Computed values

r²SCAN+U gives BaAgCoF6 (P1, No. 1) a bulk modulus of 41 GPa.
r²SCAN+U+rVV10 gives Na6TiBr8 (R-3m, No. 166) a field gradient Vzz (Ti) of 4.37 ×10²¹ V/m², a field gradient's asymmetry (Ti) of 0.00, a quadrupole coupling size (Ti) of 26.1 MHz and a highest NQR line (Ti) of 5.59 MHz.